First-principles data

## O₄SnSr₂ (P2₁/c)
r²SCAN results
unit-cell edge length a: 6.112 Å
lattice parameter b: 7.483 Å
cell length c: 11.16 Å
density: 5.138 g cm⁻³
mean NN distance: 2.105 Å
lattice angle β of the conventional cell: 114.9 °